| crystal | space group | system | theory | remark | result |
|---|---|---|---|---|---|
| amorphous InGaZnO4 of low density (4.75 g/cm³) | - | O atom (neighbours Ga at 1.81 Å (which has 4 O), Ga at 1.85 Å (4 O), Zn at 1.96 Å (4 O)), defect-free, quenched sample 5, 1 eV broadening, energy scale calibrated to ZnO's measured peak | r2SCAN with a full core hole | not checked against measurements; a learned potential made the glass | peak cross-section of the O K-edge absorption (1st of 2 peaks) 1.25 Mb; peak cross-section of the O K-edge absorption (2nd of 2 peaks) 0.96 Mb |
| the reaction Cu(Me-amd)* → Cu* + Me-amd* on Al-terminated θ-CuAl2(001) precovered with 2.7 CH3CH(CH2)CH3 per nm² | - | 1.46 nm² cell, Me-amd: N,N'-dimethylacetamidinate | RPBE//rev-vdW-DF2 | the saddle has no imaginary mode on a rigid slab; the surface itself rearranges; the search may have missed a lower arrangement of the layer; the clean surface was searched harder than the layer | energy of the transition state less that on the clean surface, both relative to the gas 0.86 eV |
| GaSe multilayer of 4 layers with stacking sequence AbbA, CaaC, AccA, CaaC | - | sites lettered from the bottom, anions in capitals | LDA | not checked against measurements; the LDA lacks long-range dispersion | interlayer binding energy (per interface) 8.82 meV/Å² |
| α-cristobalite SiO2(101) with 4.9 Q³ silanols/nm² | - | surface O atom (bonded to H and Si, and to Ga of the adsorbate; level with the adsorbate-free surface's top heavy atom) beside the adsorbed product of the step O-Ga(NMe2)2* + H → O-Ga(NMe2)* + HNMe2 (earlier: Ga(NMe2)3 monomer binds at O-H and loses NMe2 as HNMe2), coverage 0.61 per nm² | r2SCAN on r2SCAN+rVV10 geometries | the product may have lower forms | Bader charge of O (ground state) -1.46 e; Bader charge of O (with the core hole, counting its charge) -0.92 e |
| substitutional silicon on an nickel site in a-Ni55W45 | - | mean over sites | r²SCAN | this method missed its lab check; a learned potential made the glass; only 2 sites gave a value; sites were chosen for an easy hop of the host's atom | activation energy of the vacancy hop relative to Ni's own (barrier difference less binding) 0.05 eV |
| the reaction MoOCl4* → MoOCl3* + Cl* on Si-terminated tetragonal MoSi2(112) precovered with 6.5 CH3 per nm² | - | 1.24 nm² cell | RPBE//rev-vdW-DF2 | the layer has a lower arrangement that the search missed; the barrier may be too high, as the path starts above the reactants' lowest state; the surface itself rearranges; the layer rearranges into a higher form than its reference, and a lower one may exist; may include a further rebuilding of the surface | energy of the transition state less that on the clean surface, both relative to the gas 3.81 eV |
| N2H4* → NH2NH* + H* on Mo(321) precovered with 3.0 (CH3)3CN/nm² | - | 1.67 nm² cell | rev-vdW-DF2 | the layer has a lower arrangement that the search missed; the search may have missed a lower arrangement of the layer | N-H distance in the transition state (breaking bond) 1.44 Å; magnitude of the transition state's imaginary frequency (rigid slab) 1324 cm-1; net Bader charge on the adsorbate in the transition state -0.37 e; zero-point correction to the forward barrier -0.24 eV |
| reaction RuCl2(CO)3* + H* → RuCl(CO)3* + HCl* on the Ru(0001) surface | - | - | harmonic transition-state theory on optB88-vdW//rev-vdW-DF2 | the same calculation in rev-vdW-DF2 missed its lab check on barriers; a ligand is bound by another atom than usual; the path's real top is probably higher; only an estimate, as no saddle converged | log10 of the backward rate constant in s⁻¹ (300 °C, per site at unit coverages) 8.0 |
| an interstitial H2 molecule in amorphous In-Ga-Zn oxide (In:Ga:Zn = 3:2:1) | - | mean over sites beside voids | r2SCAN + transition-state theory | a learned potential made the glass; not checked against measurements | log10 of the lowest-barrier hop's rate per second (charge 0, H2 moves to another place, at 100 °C) -0.9; log10 of the lowest-barrier hop's rate per second (charge 0, H2 moves to another place, at 250 °C) 2.9; log10 of the lowest-barrier hop's rate per second (charge 0, H2 moves to another place, at 400 °C) 5.0 |
| non-crystalline Ga-Zn oxide of metal composition Ga:Zn = 5:1 | - | Ga atom (neighbours O at 1.84, 1.89, 1.89, 1.93 and 2.23 Å; nearest metal Ga at 2.86 Å; 3.77 Å from the defect) at an O vacancy (charge +2; the missing O was bonded to 3 Ga; nearest metals Ga at 2.1 Å, Ga at 2.6 Å, Ga at 2.7 Å, Ga at 2.9 Å and Ga at 3.8 Å) | HSE06 on r2SCAN geometries | such values missed their lab check; a learned potential made the glass; includes a lasting rearrangement of the glass | quadrupole coupling C_Q of ⁷¹Ga -15.5 MHz; field-gradient asymmetry η 0.67 |
| slab model of the orthorhombic Pca21 ZrO2 (010) surface (free-standing, 4 cation layers) | - | polar axis c, with 2 × (O replaced by 2 F) on each face per 27 Å² cell | HSE06 on r2SCAN+rVV10 geometries | not checked against measurements; the bare film is only metastable; it may have no barrier to the lower form; only metastable | energy change from the bare film (per O replaced by 2 F, taking up HF and giving off H2O, negative if favorable) -2.266 eV; change in ionisation energy from the bare film (from the bulk band edge, mean of both faces) 1.31 eV |
| amorphous Ga2O3 | - | O atom (bonded to 3 Ga; 2.90 Å from the defect) at an O vacancy (charge 0; the missing O was bonded to 3 Ga; nearest metals Ga at 1.4 Å, Ga at 1.7 Å, Ga at 2.3 Å, Ga at 3.3 Å and Ga at 3.4 Å) | LAK on r2SCAN geometries | such values missed their lab check; a learned potential made the glass; includes a lasting rearrangement of the glass | quadrupole coupling C_Q of ¹⁷O 5.60 MHz |
| adsorbate-free Pd(111) | - | Hf atom (bonded to 4 N, and to 2 Pd of the surface) of intact adsorbed Hf(NMe2)4, coverage 0.95 per nm² | RPBE ΔSCF on r2SCAN+rVV10 geometries | its lab check passed, but had no case like this; its calibration, in a metal, may not carry over; less sure for a transition metal in a compound | core-level Hf 4f7/2 binding energy (from the Fermi level, calibrated to one measured line) 15.05 eV |
| conversion of adsorbed Al(C2H5)2 and adsorbed NiCl2 into adsorbed Al(C2H5)2Cl and adsorbed NiCl on Al-terminated Ni2Al3(10-11) | - | - | r2SCAN+rVV10//rev-vdW-DF2 | this method puts whole depositions too far uphill | reaction energy (each species adsorbed separately) 0.15 eV |
| non-crystalline In-Ga oxide of metal composition In:Ga = 2:1 | - | In atom (bonded to 6 O; 3.97 Å from the defect) at an O vacancy (charge +2; the missing O was bonded to 2 In and 2 Ga; nearest metals In at 2.1 Å, Ga at 2.2 Å, In at 2.2 Å, Ga at 2.5 Å and Ga at 3.7 Å) | r²SCAN | not checked against measurements; a learned potential made the glass; without the cell's charged background, about 0.2 eV higher per unit of positive charge; with the core hole its sign may differ | initial-state In 1s binding-energy shift (relative to its element's mean in the defect-free film) -0.20 eV; initial-state In 1s binding-energy shift (relative to the same atom without the defect) 0.01 eV |
| a-In–Ga–Zn–O with cation ratio In:Ga:Zn = 2:1:3 | - | O atom (bonded to 1 In and 3 Zn; 2.91 Å from the defect) at an O vacancy (charge +2; the missing O was bonded to 3 In and 1 Zn; nearest metals In at 2.2 Å, Zn at 2.4 Å, In at 2.4 Å, In at 2.5 Å and Zn at 2.8 Å) | HSE06 on r2SCAN geometries | such values missed their lab check; a learned potential made the glass; the sign means little, as η is near 1 | quadrupole coupling C_Q of ¹⁷O 2.75 MHz |
| hexagonal lanthanum oxide | P-3m1 | Va_{O}–Hf_{La} complex, charge -2, spin 3/2, on the O site with 4 La at a mean 2.39 Å, about C3v symmetry, nucleus: O with 4 La at 2.35 to 2.42 Å, 2.39 Å from the atom with the most spin, mean of 6 alike | r2SCAN on HSE06 geometries | the ground state is unsure | quadrupole coupling eQVzz/h of ¹⁷O 0.62 MHz; net spin on the atom (in its Voronoi cell) 0.048 electrons |
| (2×1)-reconstructed Si(100) surface with each dimer atom capped by one F | - | Ti atom (in C6H18N3Ti; bonded to 3 N, and to F of the surface) of reacted Ti(NMe2)4 (split into C6H18FN3Ti (with F from the slab, with no bond to the surface) and C2H6N (on Si)), coverage 0.85 per nm² | PBEsol ΔSCF on r2SCAN+rVV10 geometries | not checked against measurements; other products may be lower; less sure for a transition metal in a compound | core-level Ti 2p3/2 binding-energy shift (relative to Ti bonded to 4 N in gaseous Ti(NMe2)4) 1.15 eV |
| a-HfO2 with OH coverage of 6.7 nm⁻² | - | F atom (bonded to Si, and to Hf of the surface) of intact adsorbed SiF2, coverage 0.84 per nm² | HSE06 ΔSCF on r2SCAN+rVV10 geometries | its lab check passed, but had no case like this; one small patch, and a learned potential made the glass | core-level F 1s binding energy (from the vacuum level of the adsorbate-free surface, calibrated to one measured line) 690.29 eV |
| gallium nitride (GaN) | - | N_{i}–Fe_{Ga} complex, charge +1, spin 5/2, about C1 symmetry, nucleus: N with 1 N at 1.25 Å, 2 Ga at 2.01 to 2.09 Å and 1 Fe at 2.03 Å, part of the defect, 2.03 Å from the atom with the most spin | r2SCAN on HSE06 geometries | a state with opposed spins is lower; not HSE06's ground state | quadrupole coupling eQVzz/h of ¹⁴N -0.94 MHz; net spin on the atom (in its Voronoi cell) 0.182 electrons |
| non-crystalline Ga-Zn oxide of metal composition Ga:Zn = 1:1 | - | Ga atom (bonded to 4 O; 2.76 Å from the defect) at an O vacancy holding one H (charge -1; as H on metal; the missing O was bonded to 1 Ga and 3 Zn; nearest metals Ga at 1.8 Å, Zn at 2.6 Å, Zn at 2.6 Å, Zn at 2.7 Å and Ga at 2.8 Å) | r²SCAN | such values missed their lab check; a learned potential made the glass; metals trap two of the electrons; includes a lasting rearrangement of the glass | quadrupole coupling C_Q of ⁷¹Ga 19.2 MHz; field-gradient asymmetry η 0.81 |
| zinc-blende GaP | F-43m | O on P's site next to O on P's site, charge +2, C2v symmetry, local vibrational mode: the 3rd highest of 6 found about its light atoms, shared by the defect's O and O | PBEsol at r2SCAN's lattice | may lie within the host's longitudinal optical band | harmonic wavenumber (64-site cell, one k-point) 402 cm-1 |
| near-interface H interstitial in HfO2/Si(001) | - | 7.9 Å into the Si from interface 2, the lower (001) face of Si against HfO2, bonded to 2 Si at charge +1, bonded to 1 Si at charge -1 | TASK | one site in one model; its depth differs with its charge; the same calculation in HSE06 missed its lab check | effective correlation energy U (charge 0) 0.01 eV |
| β-phase Si3N4 (0001) surface functionalized with NH2 at 6.0 groups/nm² and NH at 6.0 groups/nm² | - | etch step (*N)2(*NH)Si(OCH3) + H2O(g) → (*N)2(*NH)Si(OH) + CH3OH(g) (H2O replacing OCH3), 1.50 nm² cell | transition-state theory on r2SCAN+rVV10 | this method missed its lab check on barriers; a lower path may exist | log10 of the rate of crossing the barrier in s⁻¹ (from the gas at 1 Torr, per free site, 25 °C) -31.3; log10 of the rate of crossing the barrier in s⁻¹ (from the gas at 1 Torr, per free site, 250 °C) -17.2; log10 of the rate of crossing the barrier in s⁻¹ (from the gas at 1 Torr, per free site, 600 °C) -9.5; log10 of the rate constant of crossing the barrier in s⁻¹ (from the adsorbed state, 25 °C) -28.9; log10 of the rate constant of crossing the barrier in s⁻¹ (from the adsorbed state, 250 °C) -11.4; log10 of the rate constant of crossing the barrier in s⁻¹ (from the adsorbed state, 600 °C) -2.1 |
| cyclo[CCCH2CH2CH(O)CCH2CH]* on Ir(100) | - | - | RPBE//rev-vdW-DF2 | the same calculation in rev-vdW-DF2 missed its lab check | formation energy (against H2O(g), CH4(g) and H2(g)) 9.97 eV |
| non-crystalline Ga-Zn oxide of metal composition Ga:Zn = 1:2 | - | O atom (bonded to 2 Ga and 1 Zn; 3.98 Å from the defect) at interstitial H (charge +1; as a hydroxyl; nearest metals Zn at 2.3 Å, Zn at 2.4 Å, Ga at 2.5 Å, Zn at 2.5 Å and Zn at 2.5 Å) | r²SCAN | not checked against measurements; a learned potential made the glass; without the cell's charged background, about 0.2 eV higher per unit of positive charge; with the core hole its sign may differ | initial-state O 1s binding-energy shift (relative to its element's mean in the defect-free film) 0.64 eV; initial-state O 1s binding-energy shift (relative to the same atom without the defect) 0.11 eV |
| O diffusion along the Σ13 (431)[-111] symmetric tilt grain boundary in fcc Cu | - | - | RPBE | the same calculation in r2SCAN missed its lab check | energy of the substitutional O above the most stable state of O there 0.00 eV; energy of the interstitial O above the most stable state of O there 0.15 eV |
| polar orthorhombic (Pca21) Hf0.5Zr0.5O2 with Er on 6.25% of the cation sites and compensating vacancies on 1.56% of the O sites | - | (001) film at +2% biaxial strain, one quasi-random Hf15Zr15Er2O63 cell, uniform polarization reversal with the polar and spacer layers swapping roles | GGA-PBEsol | the same calculation in r2SCAN+rVV10 missed its lab check; probably an upper bound; real films switch at far lower fields | intrinsic coercive field from the path's steepest slope (forward) 24.1 MV/cm; intrinsic coercive field from the path's steepest slope (backward) 20.6 MV/cm |
| ordered In0.25Al0.75P | P-43m | Ni_{In} defect, an ordered alloy | HSE | less sure for a partly filled d or f shell; the host's gap may be too narrow; this method missed its lab check | transition level above valence band (0/-1) 0.59 eV; transition level below conduction band (0/-1) 1.81 eV |
| bare Pt(111) substrate | - | ordered monolayer of the phosphonic acid C18H39O3P (R-PO(OH)2 → RPO3* + H2, R = octadecyl) | rev-vdW-DF2 | not checked against measurements; a small difference, which magnifies errors | reaction energy per added molecule (on going from 3.75 to 4.28 per nm², negative if favourable) -1.7 eV; reaction energy per added molecule (on going from 4.28 to 5.00 per nm², negative if favourable) -0.4 eV |
| monoclinic P21/c ZrO2 co-doped with Y (12.5%) and W (6.25%) on the cation sublattice | - | stress-free, one quasi-random Zr26Y4W2O64 cell | HSE06 on r2SCAN+rVV10 geometries | not checked against measurements | energy relative to the polar Pca21 phase -50.3 meV per formula unit |
| Al transport along the coincidence interface of Cu(111) with Ti(0001) | - | matched at 4:3 surface cells, rotated by 30°, Ti strained by -0.6% and -0.6% | r²SCAN | this method missed its lab check; an idealized interface; may depend on the cell's width | segregation energy from its most stable site in bulk Cu (negative if bound) -0.02 eV |